First-principles data

Formula & Symmetry & System & Method & Remark & Result \\
\hline
half-Heusler lithium zinc arsenide & - & - & LDA & - & directionally averaged hole effective mass (harmonic mean) 0.122 m_e \\
Sn3Cu & P4/mmm & - & PBE & - & calculated VBM–CBM gap 0.0 eV \\
ordered Ga0.25Al0.75N & I-42m & -4.5% biaxial strain in the (100) plane, other dimensions held & GLLB-SC & doubtful & directionally averaged hole effective mass (harmonic mean) 0.656 m_e \\
beta′-ZnAu & - & +0.5% uniaxial strain along [111] & PBEsol & - & density of states within about 0.2 eV of the Fermi energy 0.233 states/eV per atom; avg. Fermi velocity vF 15.19 10⁵ m/s; direction-averaged Drude plasma frequency 9.496 eV; basal-plane Drude plasma energy ħω_p 9.480 eV; Drude plasma energy ħω_p along the c axis 9.526 eV; ρ × λ (directional average) 8.112 10⁻¹⁶ Ω m² \\